Calculated properties

Q: What does DFT (r2SCAN) give for the cubic AlP(110) surface (5.8 Å film)?
A: The ionization potential (IP) is 5.79 eV.